monoclinic PtAu<sub>2</sub>NiSi<sub>4</sub> (space group Pm) by PBE => density of states within about 0.2 eV of the Fermi level 0.290 states/eV per atom
tetragonal Ti<sub>4</sub>AlSi<sub>3</sub> (space group I4/mmm) by PBE => density of states within about 0.2 eV of the Fermi level 0.572 states/eV per atom
VAlO3 (space group R32), +1.5% biaxial strain in the (0001) plane by PBEsol (remark: doubtful: the average over energy may be far from the value at the Fermi level itself, and can even change the other way) => density of states within about 0.2 eV of the Fermi level 0.488 states/eV per atom
cubic LaPb<sub>3</sub> (space group Pm-3m), at the lattice parameters of LaSn<sub>3</sub> by PBEsol => density of states within about 0.2 eV of the Fermi level 0.626 states/eV per atom
orthorhombic Hf<sub>2</sub>ZrTiSi<sub>4</sub> (space group Pmm2) by LAK => density of states within about 0.2 eV of the Fermi level 0.383 states/eV per atom
cubic iridium monosilicide (IrSi) (space group F-43m), 12 GPa by WC => density of states within about 0.2 eV of the Fermi level 0.344 states/eV per atom, mean Fermi velocity 8.893 10⁵ m/s
orthorhombic BePbSeS (space group Pmm2), at the lattice parameters of BeCdSeS by LDA => density of states within about 0.2 eV of the Fermi level 0.136 states/eV per atom
tetragonal CuSnO<sub>2</sub> (space group P4mm), [001] axis strained by +4.5%, remaining dimensions unchanged by WC => density of states within about 0.2 eV of the Fermi level 0.428 states/eV per atom, mean Fermi velocity 3.266 10⁵ m/s
tetragonal CSi<sub>3</sub> (space group P-4m2) by PBEsol => density of states within about 0.2 eV of the Fermi level 0.144 states/eV per atom
tetragonal LaYTi<sub>2</sub>O<sub>6</sub> (space group P4/mmm) by PBEsol => density of states within about 0.2 eV of the Fermi level 0.391 states/eV per atom
Ni4ZnAl3 (space group P4/mmm) by TPSS => density of states within about 0.2 eV of the Fermi level 0.472 states/eV per atom
cubic Hf<sub>2</sub>Cu (space group Fd-3m) by RPBE => density of states within about 0.2 eV of the Fermi level 0.906 states/eV per atom